First-principles data

tetragonal YAuInGa4 (P4/mmm) / AM05+SOC / computed band gap: 0.00 eV
MgScNO (P4/mmm), at 7.5 GPa / GLLB-SC / computed band gap: 2.46 eV
Ca2H2BrI (P4mm) / PBEsol / computed band gap: 3.42 eV
orthorhombic Rb5H4Cl (Immm) / HSE06 / computed band gap: 4.17 eV
orthorhombic Nb5Mo (Cmmm), -3.6% uniaxial strain parallel to [010] / HSE06 / computed band gap: 0.00 eV
orthorhombic BaZrSe3 (Cmmm) / HSE06 / computed band gap: 0.90 eV
monoclinic BiAsSe (C2/m), P = 1 GPa / rVV10 / computed band gap: 0.00 eV
SiC (Amm2) / HSE06 / computed band gap: 0.00 eV [measured: SiC (4H, P63mc): band gap 3.27 eV]
rhombohedral Mg3Zr2 (R-3m), (0001)-plane biaxial strain: +1% / HSE06 / computed band gap: 0.00 eV
monoclinic SnSi4Ge2C (Cm), -4.5% (001) biaxial strain, out-of-plane dimension fixed / HSE06 / computed band gap: 0.00 eV
CsTlGeCl5Br (Imm2) / HSE06 / computed band gap: 2.91 eV
trigonal ordered Mg0.75Hg0.25Se0.5Te0.5 (P3m1) / HSE06 / computed band gap: 1.44 eV
TiZrTaSe6 (P3m1) / HSE12 / computed band gap: 0.00 eV
tetragonal Mg4PdTl (I422) / WC / computed band gap: 0.00 eV
Zr3Mo (Immm) / PBEsol+DMFT / computed band gap: 0.00 eV
wurtzite InSb (P6_3mc) / HSE06 / computed band gap: 0.33 eV [measured: InSb (zincblende, F-43m): band gap 0.17 eV (300 K)]